{"compound": "BaS₄Sr₃Te₄Zr₂", "space_group": "#38", "method": "r2SCAN", "remark": "doubtful: the cell and its end members may not have kept one structure", "enthalpy of mixing ΔH_mix from the I4/mmm end members Ba₂ZrS₂Te₂ and Sr₂ZrS₂Te₂ [meV/atom]": 2.861}